{"compound": "orthorhombic MnIn2TeO8", "space_group": "Cmmm", "system": "Pb replacing In (Pb_In), 1 in 4", "method": "HSE06", "remark": "doubtful: it includes the strain energy of another functional's geometry", "substitution energy [eV]": 2.56}
{"compound": "hexagonal Ir3Y5", "space_group": "P63/mcm", "system": "Au replacing Ir (Au_Ir), 1 in 12", "method": "MS-B86bl", "remark": "doubtful: it includes the strain energy of another functional's geometry", "substitution energy [eV]": -0.21}
{"compound": "TaNbCAs", "space_group": "P-3m1", "system": "Ge substituting for As, 1 in 8", "method": "SevenNet-0 (machine-learned potential)", "substitution energy [eV]": 0.40}
{"compound": "monoclinic In3YMg2", "space_group": "C2/m", "system": "Sn replacing In (Sn_In) (next to 4 In, 4 Mg and 4 Y), 1 in 18", "method": "PET-OMat-S (machine-learned potential)", "substitution energy [eV]": -0.30}
{"compound": "triclinic Al9TaTi2", "space_group": "P-1", "system": "Si replacing Al (Si_Al) (site 3 of 4), 1 in 18", "method": "PET-MAD-S 1.6 (machine-learned potential)", "substitution energy [eV]": 0.10}
{"compound": "monoclinic HgCd5Se4Te2", "space_group": "Cm", "system": "Bi replacing Te (Bi_Te) (next to 3 Cd and 1 Hg), 1 in 6", "method": "HSE06", "remark": "doubtful", "substitution energy [eV]": 2.17}
{"compound": "MnFeGe", "space_group": "Pmmn", "system": "Co substituting for Fe, 1 in 8", "method": "r2SCAN+rVV10", "remark": "doubtful: it includes the strain energy of another functional's geometry", "substitution energy [eV]": 0.06}
{"compound": "orthorhombic AuLaSrSTe2", "space_group": "Cmcm", "system": "Na replacing Sr (Na_Sr), 1 in 6", "method": "SevenNet-0 (machine-learned potential)", "substitution energy [eV]": 1.73}
{"compound": "tetragonal Pd2Ti", "space_group": "I4/mmm", "system": "Li replacing Pd (Li_Pd), 1 in 18", "method": "HSE06", "substitution energy [eV]": 0.62}
{"compound": "spinel GeCu2O4", "system": "Cl replacing O (Cl_O), 1 in 16", "method": "BEEF-vdW", "remark": "doubtful: it includes the strain energy of another functional's geometry", "substitution energy [eV]": 1.60}
{"compound": "Ba5Ga5Sn", "space_group": "P-6m2", "system": "Al substituting for Sn, 1 in 4", "method": "optPBE-vdW", "substitution energy [eV]": 1.61}
{"compound": "D03 AlFe3", "system": "Ca replacing Fe (Ca_Fe) (next to 4 Al and 4 Fe), 1 in 24", "method": "LDA", "remark": "doubtful: it includes the strain energy of another functional's geometry", "substitution energy [eV]": 3.26}
{"compound": "A15 Mo3Si", "system": "La replacing Mo (La_Mo), 1 in 24", "method": "PBEsol", "substitution energy [eV]": 3.46}
{"compound": "trigonal Al2TaSr3O9", "space_group": "P-3m1", "system": "Ba replacing Sr (Ba_Sr) (site 2 of 2), 1 in 9", "method": "r2SCAN", "substitution energy [eV]": 0.55}
{"compound": "ZrTi6Sn4", "space_group": "C2/m", "system": "Sb substituting for Sn (12-fold site), 1 in 12", "method": "PET-OMat-S (machine-learned potential)", "substitution energy [eV]": -0.30}
{"compound": "A15 IrNb3", "system": "Zr replacing Ir (Zr_Ir), 1 in 8", "method": "PET-OMAD-S (machine-learned potential)", "substitution energy [eV]": 2.31}